DFT results

Compound; System; Method; Remark; Result
amorphous Ga₂O₃ (a-Ga₂O₃); "O atom (bonded to 3 Ga; 3.58 Å from the defect) at an O vacancy (charge +2; the missing O was bonded to 3 Ga; nearest metals Ga at 1.7 Å, Ga at 2.0 Å, Ga at 2.0 Å, Ga at 3.0 Å and Ga at 3.5 Å)"; HSE06 on r²SCAN geometries; "such values missed their lab check; a learned potential made the glass; includes a lasting rearrangement of the glass"; ¹⁷O NMR quadrupolar coupling parameter C_Q 4.49 MHz
amorphous InGaZnO₄ quenched at 3 K/ps; "O atom (bonded to 3 In and 1 Ga; 3.68 Å from the defect) at an O vacancy (charge +2; the missing O was bonded to 2 In, 1 Ga and 1 Zn; nearest metals In at 2.0 Å, Zn at 2.1 Å, Ga at 2.3 Å, In at 2.8 Å and In at 2.8 Å)"; r²SCAN; "such values missed their lab check; a learned potential made the glass; includes a lasting rearrangement of the glass"; "¹⁷O NMR quadrupolar coupling parameter C_Q -2.58 MHz; asymmetry parameter of the nuclear quadrupole interaction 0.45"
amorphous In-Ga-Zn-O (In:Ga:Zn = 3:1:1); O atom (bonded to 2 In, 1 Ga and 1 Zn at 1.89 to 2.29 Å), quenched sample no. 4, free of defects; LAK on r²SCAN geometries; "such values missed their lab check; a learned potential made the glass"; ¹⁷O NMR quadrupolar coupling parameter C_Q 2.29 MHz
amorphous In-Ga-O with In:Ga = 3:1; "O atom (bonded to 2 In and 1 Ga; 3.32 Å from the defect) at an O vacancy holding one H (charge -1; as H on metal; the missing O was bonded to 3 In and 1 Ga; nearest metals Ga at 1.3 Å, In at 1.7 Å, In at 2.6 Å, In at 2.6 Å and In at 3.7 Å)"; r²SCAN; "such values missed their lab check; a learned potential made the glass; metals trap two of the electrons, and in HSE06 such forms are almost never as stable as charge +1"; "¹⁷O NMR quadrupolar coupling parameter C_Q 4.57 MHz; asymmetry parameter of the nuclear quadrupole interaction 0.62"
amorphous In-Ga-Zn-O (In:Ga:Zn = 2:3:1); "O atom (bonded to 2 Ga and 1 Zn; 3.43 Å from the defect) at interstitial H (charge -1; as H on metal; nearest metals Ga at 1.5 Å, Ga at 1.9 Å, Ga at 3.1 Å, Ga at 3.6 Å and In at 3.8 Å)"; HSE06 on r²SCAN geometries; "such values missed their lab check; a learned potential made the glass; usually not the lowest form at this charge; includes a lasting rearrangement of the glass"; ¹⁷O NMR quadrupolar coupling parameter C_Q 5.30 MHz
amorphous Ga-Zn-O with Ga:Zn = 1:1; O atom (bonded to 4 Zn at 1.92 to 2.04 Å), quenched sample no. 2, free of defects; r²SCAN; "such values missed their lab check; a learned potential made the glass"; "¹⁷O NMR quadrupolar coupling parameter C_Q 3.07 MHz; asymmetry parameter of the nuclear quadrupole interaction 0.18"
amorphous In-Ga-Zn oxide (In:Ga:Zn = 1:4:1); "O atom (bonded to 2 Ga and 1 Zn; 3.61 Å from the defect) at an O vacancy (charge 0; the missing O was bonded to 3 Ga; nearest metals Ga at 1.5 Å, Ga at 1.7 Å, Ga at 2.3 Å, Ga at 3.1 Å and Zn at 3.1 Å)"; r²SCAN; "such values missed their lab check; a learned potential made the glass; the sign means little, as η is near 1"; "¹⁷O NMR quadrupolar coupling parameter C_Q 5.12 MHz; asymmetry parameter of the nuclear quadrupole interaction 0.91"
amorphous In-Ga-Zn oxide (In:Ga:Zn = 2:1:2); "O atom (bonded to 1 In, 1 Ga and 2 Zn; 3.89 Å from the defect) at an O vacancy (charge 0; the missing O was bonded to 2 Ga and 1 Zn; nearest metals Ga at 1.4 Å, Ga at 1.7 Å, Zn at 2.0 Å, Zn at 3.0 Å and In at 3.2 Å)"; HSE06 on r²SCAN geometries; "such values missed their lab check; a learned potential made the glass"; ¹⁷O NMR quadrupolar coupling parameter C_Q 3.67 MHz
amorphous In-Ga-O with In:Ga = 2:1; "O atom (bonded to 3 In; 3.74 Å from the defect) at interstitial H (charge -1; as a hydroxyl; nearest metals Ga at 2.3 Å, In at 2.6 Å, Ga at 2.7 Å, In at 3.0 Å and Ga at 3.5 Å)"; r²SCAN; "such values missed their lab check; a learned potential made the glass; it may ionize in a larger cell; metals trap two of the electrons, and in HSE06 such forms are almost never as stable as charge +1; includes a lasting rearrangement of the glass; the sign means little, as η is near 1"; "¹⁷O NMR quadrupolar coupling parameter C_Q -5.13 MHz; asymmetry parameter of the nuclear quadrupole interaction 0.95"
amorphous In-Ga-O with In:Ga = 1:1; O atom (bonded to 1 In and 2 Ga at 1.86 to 2.16 Å), quenched sample no. 1, free of defects; r²SCAN; "such values missed their lab check; a learned potential made the glass; the sign means little, as η is near 1"; "¹⁷O NMR quadrupolar coupling parameter C_Q 3.70 MHz; asymmetry parameter of the nuclear quadrupole interaction 0.91"
amorphous In-Ga-Zn-O (In:Ga:Zn = 2:1:1); "O atom (bonded to 2 In and 2 Zn; 3.79 Å from the defect) at an O vacancy holding one H (charge -1; as H on metal; the missing O was bonded to 2 In and 1 Ga; nearest metals Ga at 1.5 Å, In at 1.7 Å, In at 2.3 Å, Ga at 3.8 Å and In at 3.9 Å)"; LAK on r²SCAN geometries; "such values missed their lab check; a learned potential made the glass; metals trap two of the electrons, and in HSE06 such forms are almost never as stable as charge +1"; ¹⁷O NMR quadrupolar coupling parameter C_Q 4.01 MHz
amorphous In-Ga-Zn-O (In:Ga:Zn = 1:1:2); "O atom (bonded to 3 In; 2.87 Å from the defect) at an O vacancy (charge +2; the missing O was bonded to 3 In and 1 Zn; nearest metals In at 2.1 Å, In at 2.2 Å, Zn at 2.4 Å, In at 2.8 Å and Zn at 3.5 Å)"; HSE06 on r²SCAN geometries; "such values missed their lab check; a learned potential made the glass; includes a lasting rearrangement of the glass"; ¹⁷O NMR quadrupolar coupling parameter C_Q 6.03 MHz
amorphous In-Zn-O with In:Zn = 1:5; O atom (bonded to 1 In and 3 Zn at 1.91 to 2.16 Å), quenched sample no. 1, free of defects; LAK on r²SCAN geometries; "such values missed their lab check; a learned potential made the glass"; ¹⁷O NMR quadrupolar coupling parameter C_Q 2.35 MHz
amorphous Ga-Zn-O with Ga:Zn = 2:1; "O atom (bonded to 3 Ga; 2.54 Å from the defect) at interstitial H (charge +1; as a hydroxyl; nearest metals Ga at 2.4 Å, Zn at 2.5 Å, Zn at 2.5 Å, Ga at 2.7 Å and Ga at 2.8 Å)"; LAK on r²SCAN geometries; "such values missed their lab check; a learned potential made the glass"; ¹⁷O NMR quadrupolar coupling parameter C_Q 5.62 MHz
amorphous In-Ga-Zn-O (In:Ga:Zn = 4:1:1); O atom (bonded to 1 In, 2 Ga and 1 Zn at 1.92 to 2.27 Å), quenched sample no. 4, free of defects; HSE06 on r²SCAN geometries; "such values missed their lab check; a learned potential made the glass; the sign means little, as η is near 1"; ¹⁷O NMR quadrupolar coupling parameter C_Q 2.83 MHz
amorphous In-Ga-Zn-O (In:Ga:Zn = 4:2:3); "O atom (bonded to 3 In and 1 Ga; 3.78 Å from the defect) at an O vacancy (charge 0; the missing O was bonded to 3 In and 1 Zn; nearest metals In at 1.7 Å, In at 2.1 Å, Zn at 2.4 Å, In at 2.7 Å and Zn at 3.1 Å)"; LAK on r²SCAN geometries; "such values missed their lab check; a learned potential made the glass; it may ionize in a larger cell"; ¹⁷O NMR quadrupolar coupling parameter C_Q 2.84 MHz
amorphous In-Ga-Zn-O (In:Ga:Zn = 1:3:6); "O atom (neighbours Ga at 1.82 Å (which has 4 O), Ga at 1.84 Å (4 O), Zn at 2.12 Å (4 O); 2.24 Å from the defect) at an O vacancy (charge +2; the missing O was bonded to 1 Ga and 3 Zn; nearest metals Zn at 1.9 Å, Zn at 2.4 Å, Ga at 2.8 Å, Zn at 3.0 Å and Zn at 3.1 Å)"; r²SCAN; "such values missed their lab check; a learned potential made the glass"; "¹⁷O NMR quadrupolar coupling parameter C_Q 5.44 MHz; asymmetry parameter of the nuclear quadrupole interaction 0.16"
amorphous In-Ga-Zn-O (In:Ga:Zn = 3:2:1); "O atom (bonded to 3 In and 1 Zn; 3.87 Å from the defect) at interstitial H (charge -1; as H on metal; nearest metals In at 1.9 Å, In at 2.0 Å, Ga at 2.8 Å, Ga at 3.0 Å and In at 3.5 Å)"; HSE06 on r²SCAN geometries; "such values missed their lab check; a learned potential made the glass; the structure isn't a minimum in HSE06; usually not the lowest form at this charge"; ¹⁷O NMR quadrupolar coupling parameter C_Q 4.29 MHz
amorphous In-Ga-Zn oxide (In:Ga:Zn = 1:2:1); "O atom (bonded to 2 In and 1 Ga; 2.53 Å from the defect) at interstitial H (charge -1; as a hydroxyl; nearest metals In at 2.6 Å, Ga at 2.6 Å, In at 2.6 Å, Ga at 2.9 Å and Ga at 3.3 Å)"; LAK on r²SCAN geometries; "such values missed their lab check; a learned potential made the glass; metals trap two of the electrons, and in HSE06 such forms are almost never as stable as charge +1; includes a lasting rearrangement of the glass"; ¹⁷O NMR quadrupolar coupling parameter C_Q 4.32 MHz
amorphous In-Ga-Zn oxide (In:Ga:Zn = 3:1:2); O atom (bonded to 3 In and 1 Ga at 1.88 to 2.28 Å), defect-free, quenched sample 1; HSE06 on r²SCAN geometries; "such values missed their lab check; a learned potential made the glass"; ¹⁷O NMR quadrupolar coupling parameter C_Q -3.05 MHz
amorphous In₂O₃ (a-In₂O₃); O atom (bonded to 4 In at 2.10 to 2.24 Å), quenched sample no. 2, free of defects; LAK on r²SCAN geometries; "such values missed their lab check; a learned potential made the glass"; ¹⁷O NMR quadrupolar coupling parameter C_Q -2.47 MHz
amorphous In-Zn-O with In:Zn = 5:1; "O atom (bonded to 3 In; 2.98 Å from the defect) at an O vacancy holding one H (charge -1; as H on metal; the missing O was bonded to 3 In; nearest metals In at 1.9 Å, In at 2.0 Å, In at 2.4 Å, In at 2.7 Å and Zn at 4.0 Å)"; HSE06 on r²SCAN geometries; "such values missed their lab check; a learned potential made the glass; the structure isn't a minimum in HSE06; it may ionize in a larger cell; metals trap two of the electrons, and in HSE06 such forms are almost never as stable as charge +1; the sign means little, as η is near 1"; ¹⁷O NMR quadrupolar coupling parameter C_Q 4.52 MHz
amorphous In-Ga oxide (In:Ga = 1:5); "O atom (bonded to 1 In and 2 Ga; 2.70 Å from the defect) at an O vacancy (charge 0; the missing O was bonded to 3 Ga; nearest metals Ga at 1.5 Å, Ga at 1.6 Å, Ga at 2.2 Å, Ga at 3.5 Å and Ga at 3.9 Å)"; r²SCAN; "such values missed their lab check; a learned potential made the glass"; "¹⁷O NMR quadrupolar coupling parameter C_Q 5.69 MHz; asymmetry parameter of the nuclear quadrupole interaction 0.57"
amorphous Ga-Zn oxide (Ga:Zn = 1:5); "O atom (bonded to 4 Zn; 2.50 Å from the defect) at an O vacancy holding one H (charge -1; as H on metal; the missing O was bonded to 4 Zn; nearest metals Zn at 1.7 Å, Zn at 2.1 Å, Zn at 2.2 Å, Zn at 2.7 Å and Ga at 3.1 Å)"; LAK on r²SCAN geometries; "such values missed their lab check; a learned potential made the glass; it may ionize in a larger cell; metals trap two of the electrons, and in HSE06 such forms are almost never as stable as charge +1"; ¹⁷O NMR quadrupolar coupling parameter C_Q 2.74 MHz
amorphous In-Ga-Zn-O (In:Ga:Zn = 1:3:2); "O atom (bonded to 3 Ga and 1 Zn; 3.11 Å from the defect) at an O vacancy holding one H (charge -1; as H on metal; the missing O was bonded to 2 Ga and 1 Zn; nearest metals Zn at 1.9 Å, Ga at 2.0 Å, Ga at 2.7 Å, Ga at 3.2 Å and In at 3.4 Å)"; r²SCAN; "such values missed their lab check; a learned potential made the glass; metals trap two of the electrons, and in HSE06 such forms are almost never as stable as charge +1"; "¹⁷O NMR quadrupolar coupling parameter C_Q -0.63 MHz; asymmetry parameter of the nuclear quadrupole interaction 0.58"
amorphous In-Zn-O with In:Zn = 1:1; O atom (bonded to 2 In and 2 Zn at 1.97 to 2.22 Å), quenched sample no. 2, free of defects; HSE06 on r²SCAN geometries; "such values missed their lab check; a learned potential made the glass"; ¹⁷O NMR quadrupolar coupling parameter C_Q -1.68 MHz